| Crystal | Symmetry | Case | Method | Result |
|---|---|---|---|---|
| orthorhombic TaCoC | Pmma | - | DFT-PBE | cell parameter a 10.48 angstrom; b-axis length 2.990 angstrom; length of lattice vector c 6.321 angstrom |
| RbKVF6 | P21 | - | PBE+U | cell parameter a 5.949 angstrom; b-axis length 9.801 angstrom; length of lattice vector c 6.049 angstrom; β (conventional cell) 119.4 ° |
| orthorhombic SrPbAsI | Pmm2 | - | PBE+D3(BJ) | cell parameter a 4.343 angstrom; b-axis length 5.021 angstrom; length of lattice vector c 8.313 angstrom; ρ_calc 4.550 g/cm³; average nearest-neighbour interatomic distance 2.942 angstrom |
| orthorhombic Ta2TiSi6 | C222 | -1% uniaxial strain parallel to [010] | DFT-PBEsol | cell parameter a 4.736 angstrom; b-axis length 8.137 angstrom; length of lattice vector c 6.562 angstrom; ρ_calc 7.595 g/cm³; average nearest-neighbour interatomic distance 2.554 angstrom; shortest Ta–neighbor distance in the first coordination shell 2.600 angstrom |